Task: estimate the HISS result for the (10-10) surface of Hf3IrAu2Al3 in P-62m (11.6 Å film).
Answer: calculated VBM–CBM gap 0.00 eV